DFT results

When Ag2As2S3TeSe2 in Cm is calculated with PBE, the a is 10.38 Å, the b-axis length is 8.177 Å, the cell parameter along the c axis is 8.100 Å, the theoretical density is 4.349 g/cc, the mean nearest-neighbour distance is 2.427 Å and the lattice parameter β (conventional cell) is 123.9 °.

We ran PET-OMat-S (machine-learned potential) on ordered Ta₀.₅Nb₀.₅P₂ in Cm, #8 (ε = +1.5% along [100], all other strain components zero) and found that its energy difference ΔE with respect to the unstrained lattice is 3.420 meV atom⁻¹ and its uniaxial stress (tension positive) is 4.437 GPa.

We ran WC on InAu₂Ag in F4̄3m, #216 and found that its average DOS within approximately ±0.2 eV of the Fermi level is 0.271 states/eV per atom and its average Fermi velocity is 13.17 10⁵ m/s.

We ran rigid-ion Morse (force field) on Zn₂MgO₃ in Cm, #8 (Cm ordering, 39% unlike pairs) and found that its atomic volume is 12 A^3/atom.

We ran optB88-vdW on GaInHgTe₄ in Ama2, #40 and found that its atomic volume is 35 A^3/atom.

When Ru4Ge3Si in R3 (-2.25% biaxial strain in the (0001) plane, other dimensions held) is calculated with r²SCAN, the energy difference ΔE with respect to the unstrained lattice is 23.14 meV atom⁻¹ and the mean in-plane stress (negative in compression) is -12.20 GPa.

We ran PET-OMat-S (machine-learned potential) on NiMgPd₂O₄ in C2/m, #12 and found that its atomic volume is 12 A^3/atom.

When ordered Sn₀.₅Ge₀.₅ in C2/m, #12 is calculated with PBEsol, the N(E_F) is 0.473 states/eV per atom, the Voigt–Reuss–Hill shear modulus is 26.35 GPa and the Young's modulus (Voigt–Reuss–Hill average) is 69.53 GPa.

When RuCoSi₂Ge₂ in R3̄m, #166 (in the CoNiSi₂Ge₂ lattice) is calculated with PBEsol, the mean nearest-neighbour distance is 2.297 Å and the average distance from the Ru site to its 8 nearest neighbors is 2.445 Å.

When antiperovskite ZnFe₃N is calculated with PBE (remark: doubtful), the average DOS within approximately ±0.2 eV of the Fermi level is 0.938 states/eV per atom, the spin polarization near the Fermi level is 2.50 % and the maximum spin magnetic moment on a single atom is 1.590 Bohr magnetons.

We ran PBE+U on Cu₅Eu₂Si₈ in P3̄m1, #164 and found that its E_f is 0.0 eV per atom.

When InAuMn₆C₂ in P4/mmm, #123 is calculated with PBE, the E_f is 0.0 eV per atom.

We ran PBE on alpha-tin and found that its theoretical density is 5.376 g/cc, its mean nearest-neighbour distance is 2.877 Å, its a is 6.644 Å and its average distance from the Sn site to its 4 nearest neighbors is 2.877 Å. In the lab, it shows a density of 5.8 g/cm³ (α, 293 K) and a = 6.49 Å (293 K, semiconducting tin).

We ran GLLB-SC on PbZnS2 in P3m1 and found that its direction-averaged hole mass m_h (harmonic mean) is 0.593 m_e.

We ran PET-OMat-S (machine-learned potential) on Sn₇C in P4̄3m, #215 (-1.5% biaxial strain parallel to (001)) and found that its atomic volume is 31 A^3/atom.

When Y₂Sc₃N₅ in C2/m, #12 (in the Sc₃In₂N₅ lattice) is calculated with PBEsol, the average DOS within approximately ±0.2 eV of the Fermi level is 0.033 states/eV per atom.

We ran PBE on CoMoSi in F4̄3m, #216 and found that its bulk modulus is 206 GPa.

When Mo₃TiS₈ in P6̄m2, #187 is calculated with PBE+D3(BJ), the theoretical density is 4.693 g/cc, the mean nearest-neighbour distance is 2.402 Å, the a is 3.181 Å, the cell parameter along the c axis is 23.91 Å and the average distance from the Ti site to its 6 nearest neighbors is 2.394 Å.

We ran PBEsol on GaFe₂ in Cmmm, #65 (P = 3 GPa) and found that its atomic volume is 12 A^3/atom.

When Ga₃AsP₂ in P3m1, #156 is calculated with revPBE, the calculated band gap E_g is 0.8 eV.

We ran PET-OMat-S (machine-learned potential) on indium antimonide (+2% biaxial strain parallel to (111)) and found that its frequency of the lowest Γ-point optical mode (negative values denote imaginary frequencies) is 154.2 cm⁻¹.

We ran PBE on Ti₂ZrHfSi₂Ge₂ in Pm, #6 (-2% biaxial strain parallel to (100)) and found that its atomic volume is 16 A^3/atom.

We ran PBEsol on bismuth oxytelluride in I4/mmm, #139 (remark: without LO-TO splitting) and found that its highest phonon wavenumber at q = 0 (without LO–TO splitting) is 396 cm⁻¹.

When orthorhombic nickel germanide is calculated with PW91, the average DOS within approximately ±0.4 eV of the Fermi level is 0.343 states/eV per atom.